{"compound": "tetragonal rutile SnO2", "system": "H–In defect pair (H_{i}–In_{Sn}), charge +1, spin 1/2, about C1 symmetry, nucleus: Sn with 6 O at 2.05 to 2.08 Å, 4.8 Å from the atom with the most spin", "method": "PBEsol on HSE06 geometries", "net spin on the atom (in its Voronoi cell) [electrons]": -0.001}
{"compound": "polar Pca2₁ phase of HfO2 with 6.25 cat.% Sc and compensating vacancies on 1.56% of O sites", "system": "clamped to the polar phase's (111) plane at -3% biaxial strain, in its own lowest orientation, one quasi-random Hf30Sc2O63 cell", "method": "DFT-LDA", "remark": "not checked against measurements", "energy relative to the polar Pca21 film [meV per formula unit]": -1.5}
{"compound": "isolated Ti adatom at the A-type step (square microfacet) of Pt(111)", "method": "r2SCAN+rVV10", "remark": "this method missed its lab check on barriers; the slab's magnetism may be an artefact", "hopping barrier on the upper terrace [eV]": 0.206, "hopping barrier along the step's foot [eV]": 0.839, "Ehrlich-Schwoebel barrier by exchange (descent saddle less terrace saddle) [eV]": -0.034}
{"compound": "4H-SiC", "space_group": "P6_3mc, no. 186", "system": "O–Al defect pair (OC–AlSi), 4H polytype, charge 0, spin 1/2, on the hexagonal site of C and the quasi-cubic site of Si, about C1 symmetry, nucleus: Si with 4 C at 1.87 to 1.89 Å, 2.9 Å from the atom with the most spin, the highest in isotropic coupling's size of 3 such", "method": "PBEsol on HSE06 geometries", "remark": "the isotropic part lacks core polarization", "isotropic ²⁹Si hyperfine coupling a [MHz]": -36.8, "axial ²⁹Si hyperfine coupling b (A∥ = a + 2b) [MHz]": -1.82}
{"compound": "m-ZrO2", "system": "vacancy–Nb defect pair (VZr–NbZr), charge -3", "method": "r2SCAN meta-GGA", "Bader charge of O (one atom 3.9 Å from the defect's centre) [e]": -1.35, "Bader charge of O (one atom 4.0 Å from the defect's centre) [e]": -1.30, "Bader charge of Zr (one atom 4.3 Å from the defect's centre) [e]": 2.63, "Bader charge of Zr (one atom 4.5 Å from the defect's centre) [e]": 2.66}
{"compound": "amorphous Ga-Zn oxide (Ga:Zn = 1:5)", "system": "Zn atom (with a share of the trapped electrons; neighbours O at 1.97, 1.98 and 2.12 Å; nearest metal Zn at 2.49 Å; 1.86 Å from the defect) at an O vacancy (charge 0; the missing O was bonded to 1 Ga and 3 Zn; nearest metals Zn at 1.4 Å, Zn at 1.8 Å, Zn at 1.9 Å, Ga at 3.0 Å and Zn at 3.4 Å)", "method": "r2SCAN ΔSCF", "remark": "not checked against measurements; a learned potential made the glass; includes a lasting rearrangement of the glass", "core-level Zn 2p binding-energy shift (relative to its element's mean in the defect-free film) [eV]": -0.14}
{"compound": "ferroelectric Pca2_1 HfO2(001) film sandwiched between C-terminated TiC(111) electrodes under short-circuit conditions", "system": "8 cation planes thick, rock-salt TiC strained to fit the film, single domain, polarization counted from cubic fluorite", "method": "LDA on r2SCAN+rVV10 geometries", "remark": "the same calculation in r2SCAN+rVV10 missed its lab check; an electrode reconstructed; an interface reacted; includes any change in the interface's bonding", "change in the electron barrier on polarization switching (pointing away from the electrode minus toward it) [eV]": -1.11}
{"compound": "WN", "space_group": "Pm-3m, no. 221", "system": "carbon trapped by the nitrogen vacancy, C next to 4 W, including the vacancy's formation, C taken from CH4 with release of H2, removed N referred to the pure element", "method": "PBEsol on rescaled r2SCAN geometries", "remark": "not checked against measurements", "solution energy (without zero-point energy) [eV]": 3.67, "solution energy (with zero-point energy from r2SCAN) [eV]": 3.14}
{"compound": "amorphous In-Ga-Zn oxide (In:Ga:Zn = 3:2:1)", "system": "O atom (bonded to 2 Ga and 1 Zn; 3.34 Å from the defect) at interstitial H (charge -1; as a hydroxyl; nearest metals In at 2.4 Å, Zn at 2.4 Å, In at 2.5 Å, Ga at 2.6 Å and In at 3.1 Å)", "method": "r2SCAN meta-GGA", "remark": "not checked against measurements; a learned potential made the glass; metals trap two of the electrons, and in HSE06 such forms are almost never as stable as charge +1; without the cell's charged background, about 0.2 eV higher per unit of positive charge; with the core hole its sign may differ", "initial-state O 1s binding-energy shift (relative to its element's mean in the defect-free film) [eV]": 0.42, "initial-state O 1s binding-energy shift (relative to the same atom without the defect) [eV]": 0.13}
{"compound": "van der Waals heterostructure of monolayer ZrSe2 on polar monolayer Al2Se3 (α-In2Se3 structure)", "system": "1×1 on 1×1 cells, the polar layer strained to fit, as the polar layer's dipole switches from away from ZrSe2 to toward it", "method": "r2SCAN+rVV10", "remark": "not checked against measurements; rough, as the gap is nearly or fully closed", "change in energy [meV/Å²]": 0.45, "change in the electrostatic potential step (vacuum above minus below) [V]": 3.720, "change in the valence band offset (ZrSe2's edge minus the polar layer's) [eV]": -1.828, "change in the conduction band offset (ZrSe2's edge minus the polar layer's) [eV]": -1.759, "change in the mean electrostatic potential at ZrSe2's atoms relative to the polar layer's [V]": 1.810}
{"compound": "GaN, layered hexagonal, buckling suppressed by constraint, cation-site dopants Li (8.33%) and P (8.33%)", "system": "stress-free, one quasi-random Ga40Li4P4N48 cell", "method": "DFT (PBEsol)", "remark": "not checked against measurements", "lattice constant a [Å]": 3.297, "lattice constant c [Å]": 4.607}
{"compound": "reaction Co(Me-amd)2(g) + 8 H2O(g) → Co(s) + 4 CO2(g) + 4 HCN(g) + 15 H2(g)", "system": "Me-amd: N,N'-dimethylacetamidinate", "method": "r2SCAN+rVV10//rev-vdW-DF2", "remark": "this method missed its lab check, putting depositions too far uphill", "electronic reaction energy [eV]": 11.80, "reaction free energy with each gas at 1 bar (200 °C) [eV]": 0.64, "reaction free energy with each gas at 1 bar (300 °C) [eV]": -1.04, "reaction free energy with each gas at 1 bar (400 °C) [eV]": -2.76}
{"compound": "α-Al2O3", "system": "In on the Al site (InAl), net spin 0 μB at charge 0 and 1 μB at charge -1", "method": "DD-r2SCAN", "remark": "one charge is never the lowest (negative U); such values missed their lab check", "vertical photoionization energy (electron release from charge -1) [eV]": 3.18, "vertical emission energy if radiative (hole capture at charge -1) [eV]": 6.97}
{"compound": "beta-Si3N4", "space_group": "P63/m", "system": "Ag on Si's site, charge 0, spin 3/2, about Cs symmetry", "method": "PBEsol on HSE06 geometries", "net spin on all the Ag atoms [electrons]": 0.68, "net spin on all the N atoms [electrons]": 2.21, "net spin on all the Si atoms [electrons]": 0.12}
{"compound": "gas-phase dissociation HfCp(NMe2) → Hf(NMe2) + Cp", "method": "CCSD(T)//ωB97X-D3(BJ)", "remark": "not checked against measurements", "bond dissociation energy at 0 K [eV]": 4.17}
{"compound": "hydrolytic cleavage of the silicon–carbon bond of the low-k organosilicate model compound Si(OH)3-CH3 by H3O⁺ in aqueous acid", "system": "1 further explicit water, etchant at 1 mol/L, dissociative path", "method": "ωB97M-V/SMD//B3LYP-D4", "remark": "this method missed its lab check; with so few waters the barrier may be far off", "gas-phase electronic part of the Gibbs energy barrier at 25 °C [kJ/mol]": 33.5, "continuum solvation part of the Gibbs energy barrier at 25 °C [kJ/mol]": 81.3, "zero-point part of the Gibbs energy barrier at 25 °C [kJ/mol]": 1.3, "thermal enthalpy part of the Gibbs energy barrier at 25 °C [kJ/mol]": -0.2, "entropic (-TΔS) part of the Gibbs energy barrier at 25 °C [kJ/mol]": 43.5}
{"compound": "hydroxylated monoclinic HfO2(-111), with 2.3 terminal OH and 2.3 bridging OH per nm²", "system": "band of the O-H stretch of hydrogen-bonded OH bonded to two Hf (one mode per cell) at the reacting site before the step O-H* + InMe3 → O-InMe2* + CH4, 1.3 nm² cell", "method": "rev-vdW-DF2", "mean length of the stretching bonds [Å]": 1.012}
{"compound": "the reaction OC(O)CC(O)O* → CC(O)O* + CO2* on Ir(100)", "method": "RPBE//rev-vdW-DF2", "remark": "not checked against measurements", "reaction energy (each species adsorbed separately) [eV]": 0.24}
{"compound": "[Ni(NH2OH)(OH)(H2O)4]⁺ in aqueous solution", "system": "octahedral, triplet, ligand bound by 1 amine N, protonated at O on N; ligand, in any protonation state: hydroxylamine", "method": "ωB97M-V/SMD//B3LYP-D4 with no outer waters", "Wiberg bond order from Ni to the ligand's amine N": 0.23, "Wiberg bond order from Ni to hydroxide": 0.26, "lowest Wiberg bond order from Ni to water": 0.14, "highest Wiberg bond order from Ni to water": 0.15}
{"compound": "threefold-coordinated As with a dangling bond (bonded to three Ga) near the HfO2/GaAs(110) interface", "system": "1.2 Å into the GaAs from interface 2, the lower (110) face of GaAs against HfO2, total charge 0, reaction: As• + H2O → As-OH + H", "method": "LC-ωPBE", "remark": "one path at one site in one model; the released atom ends up bonded, not free; an end point may not be fully relaxed; more than one step, with one saddle converged; the path dips below its start; no saddle lies above both ends; not checked against measurements", "forward barrier [eV]": 2.36}
{"compound": "gaseous AgCp", "system": "name: (cyclopentadienyl)silver", "method": "binary-encounter-Bethe (BEB) theory on G0W0 levels//ωB97X-D3(BJ)", "remark": "not checked against measurements", "total electron-impact ionization cross section at 50 eV [Å²]": 18.5, "total electron-impact ionization cross section at 70 eV [Å²]": 19.3, "total electron-impact ionization cross section at 100 eV [Å²]": 18.7, "total electron-impact ionization cross section at 200 eV [Å²]": 15.0, "total electron-impact ionization cross section at 500 eV [Å²]": 8.90, "total electron-impact ionization cross section at 1000 eV [Å²]": 5.43}
{"compound": "decomposition step of surface-bound cyclic CH2CH2CH2CHCH to cyclic CH2CH2CHCHCH plus adsorbed H on Al/Ru-terminated RuAl(110)", "method": "RPBE//rev-vdW-DF2", "remark": "not checked against measurements", "reaction energy (each species adsorbed separately) [eV]": -0.13}
{"compound": "amorphous InGaZnO_x (In/Ga/Zn molar ratio 1/3/2)", "system": "O atom (bonded to 2 Ga and 1 Zn; 3.13 Å from the defect) at an O vacancy (charge 0; the missing O was bonded to 2 Ga and 1 Zn; nearest metals Ga at 1.7 Å, Ga at 1.7 Å, Zn at 2.8 Å, Ga at 3.2 Å and Ga at 3.3 Å)", "method": "LAK on r2SCAN geometries", "remark": "such values missed their lab check; a learned potential made the glass", "quadrupole coupling C_Q of ¹⁷O [MHz]": 4.37}
{"compound": "InGaZnO4 in the amorphous phase", "system": "In atom (with a share of the trapped electrons; neighbours O at 2.10, 2.28 and 2.30 Å; nearest metal Zn at 2.63 Å; 2.08 Å from the defect) at an O vacancy holding one H (charge -1; as H on metal; the missing O was bonded to 2 In and 2 Zn; nearest metals Zn at 1.8 Å, Zn at 2.0 Å, In at 2.1 Å, In at 2.6 Å and Zn at 3.8 Å)", "method": "r2SCAN meta-GGA", "remark": "such values missed their lab check, which had only other elements; a learned potential made the glass; it may ionize in a larger cell; metals trap two of the electrons, and in HSE06 such forms are almost never as stable as charge +1", "quadrupole coupling C_Q of ¹¹⁵In [MHz]": -451, "field-gradient asymmetry η": 0.23}
{"compound": "Co/Si-terminated CoSi2(110) with adsorbed SiFN(CH3)2", "method": "rev-vdW-DF2", "remark": "the surface itself rearranges", "shortest bond from adsorbate N to surface Si [Å]": 1.95, "shortest bond from adsorbate Si to surface Co [Å]": 2.16, "shortest bond from adsorbate Si to surface Si [Å]": 2.40, "longest C-N bond length within the adsorbate [Å]": 1.50, "N-Si bond length within the adsorbate [Å]": 1.93, "Si-F bond length within the adsorbate [Å]": 1.64}
{"compound": "wet-etch step in which HF and H3O⁺ in water jointly break the Si-N bond of the SiCN cluster model SiF3-N(CH3)SiH3", "system": "3 further explicit waters, etchant at 1 mol/L, its parts already together, associative path", "method": "ωB97M-V/SMD//B3LYP-D4", "remark": "this method missed its lab check; no saddle was found, so a constrained structure stands in for it", "electronic energy of the third transition state relative to the separated reactants (Si-N breaks) [kJ/mol]": -53.6}
{"compound": "SF6 on clean In0.5Ga0.5As(110)", "system": "coverage 0.69 per nm², reacted: split into SF3 (unbound), F (on In), F (on As) and F (on Ga), 3 S-F bonds opened", "method": "ωB97M-V//r2SCAN+rVV10", "remark": "the same calculation in r2SCAN+rVV10 missed its lab check; the alloy is an ordered stand-in; other products may be lower", "reactive adsorption energy from the gas (negative if exothermic) [eV]": -2.58}
{"compound": "amorphous InGaZnO_x (In/Ga/Zn molar ratio 3/1/1)", "system": "Ga atom (neighbours O at 1.80, 1.80, 1.84 and 1.88 Å; nearest metal Ga at 2.92 Å; 2.58 Å from the defect) at interstitial H (charge +1; as a hydroxyl; nearest metals In at 2.5 Å, Ga at 2.6 Å, Zn at 2.6 Å, In at 2.6 Å and In at 2.7 Å)", "method": "LAK ΔSCF on r2SCAN geometries", "remark": "not checked against measurements; a learned potential made the glass; without the cell's charged background, about 0.2 eV higher per unit of positive charge", "core-level Ga 2p binding-energy shift (relative to its element's mean in the defect-free film) [eV]": 0.02}
{"compound": "zinc blende SiGe", "system": "P–B defect pair (PSi–BGe), an ordered alloy, charge 0, C3v symmetry, local vibrational mode: the 3rd highest of 5, 2-fold degenerate, in a phonon gap", "method": "RPBE at r2SCAN's lattice", "remark": "its lab check passed, but had no case like this", "harmonic wavenumber (64-site cell, one k-point) [cm-1]": 324}
{"compound": "diamond (C)", "system": "Mg on a lattice site (MgC), net spin 3 μB at charge +1 and 2 μB at charge 0", "method": "DD-r2SCAN", "transition level above valence band (+1/0) [eV]": 1.45, "transition level below conduction band (+1/0) [eV]": 4.13}
{"compound": "amorphous ternary oxide containing indium and gallium in a mole ratio of 1 to 5", "system": "Ga atom (bonded to 4 O; 3.93 Å from the defect) at an O vacancy holding one H (charge -1; as H on metal; the missing O was bonded to 1 In and 2 Ga; nearest metals In at 1.9 Å, Ga at 2.0 Å, Ga at 2.8 Å, Ga at 3.5 Å and Ga at 3.6 Å)", "method": "LAK on r2SCAN geometries", "remark": "such values missed their lab check; a learned potential made the glass; it may ionize in a larger cell; metals trap two of the electrons, and in HSE06 such forms are almost never as stable as charge +1", "quadrupole coupling C_Q of ⁷¹Ga [MHz]": -15.5}
{"compound": "solid MnCl2", "space_group": "R-3m", "system": "etch reaction MnCl2(s) + H2O(g) → MnCl(OH)(g) + HCl(g)", "method": "r2SCAN+rVV10", "overall reaction energy per atom removed [eV]": 3.16}